DFT results

Crystal	Space group	Case	Theory	Calculated lowest direct band-gap energy E_dir [eV]
hexagonal ordered GaSe0.5S0.5	#186	ε_biax = +1.5% in the (0001) plane	DFT (r2SCAN)	1.333